Computed values

formula & case & method & remark & mean cation Bader charge in cation plane 13 [e] & mean cation Bader charge in cation plane 14 [e] & mean cation Bader charge in cation plane 15 [e] & mean cation Bader charge in cation plane 16 [e] \\
\hline
short-circuited capacitor of tetragonal P4mm KNbO$_{3}$(001) with TiN(001) electrodes & 16 cation planes thick, ending in NbO2 below and KO above, rock-salt TiN strained to fit the film, started as one domain, polarized away from the top interface, planes counted from the interface that the polarization points away from & r²SCAN+rVV10 & not checked against measurements; the electrode is strained by up to 6.0% & 0.83 & 2.81 & 0.83 & 2.39 \\